Simulation summary

| crystal | system | theory | remark | result |
|---|---|---|---|---|
| O vacancy with added S near the amorphous Al$_{2}$O$_{3}$/amorphous InGaZn$_{4}$O$_{7}$ interface | 0.2 Å from interface 1 on the amorphous Al$_{2}$O$_{3}$ side | HSE06 | one site in one model; this method missed its lab check | isotropic S-33 hyperfine coupling constant of the atom with the largest spin density, charge state +3 24.4 MHz |
| O vacancy with added S near the amorphous HfO$_{2}$/amorphous InGaZn$_{4}$O$_{7}$ interface | 0.6 Å from interface 1 on the amorphous InGaZn$_{4}$O$_{7}$ side | HSE06 | one site in one model; this method missed its lab check | isotropic S-33 hyperfine coupling constant of the atom with the largest spin density, charge state +3 30.1 MHz |
| defect complex of an oxygen vacancy and an added sulfur atom near the a-SiO$_{2}$/a-InGaZnO$_{4}$ heterointerface (model 2) | 0.4 Å from interface 1 on the amorphous SiO$_{2}$ side | HSE06 | one site in one model; this method missed its lab check | isotropic S-33 hyperfine coupling constant of the atom with the largest spin density, charge state +1 18.4 MHz |
| Si dangling bond (backed by two Ge and one Si) with added S near the interface of HfO2/SiO2 on Si0.75Ge0.25(001) strained to Si | 0.6 Å deep in Si$_{0.75}$Ge$_{0.25}$ from interface 4, the bottom (001) face of Si$_{0.75}$Ge$_{0.25}$ in contact with SiO$_{2}$ | HSE06 | one site in one model; this method missed its lab check | isotropic S-33 hyperfine coupling constant of the atom with the largest spin density, charge state 0 6.6 MHz |
| Si4O5N2 on Si(001) | Si dangling bond (backed by three Si, a model of the Pb1 centre) with added SH near the interface, 1.1 Å into the Si from interface 2 | HSE06 | one site in one model; this method missed its lab check | isotropic S-33 hyperfine coupling constant of the atom with the largest spin density, charge state +1 16.0 MHz |